{"compound": "YAgTe2", "space_group": "P-3m1", "method": "PBEsol", "volume [Å³ per atom]": 27.3}
{"compound": "alpha-NbO2", "space_group": "I41/a", "system": "neutral Nb vacancy (site 1 of 2), 48-atom cell", "method": "r2SCAN", "mean outward shift of the defect site's first shell of neighbours [Å]": 0.179, "largest shift of a host atom [Å]": 0.441}
{"compound": "In4Ga3As7", "space_group": "P1", "system": "neutral missing Ga atom (v_Ga) (site 3 of 3), simulation box of 28 atoms", "method": "LDA", "calculated gap between filled and empty levels [eV]": 0.000}
{"compound": "ordered ZnS0.5Te0.5(11-20) surface", "space_group": "R3m", "system": "4.0 Å thin film", "method": "SCAN", "remark": "doubtful: it includes the strain energy of another functional's geometry", "surface energy [J/m²]": 0.24}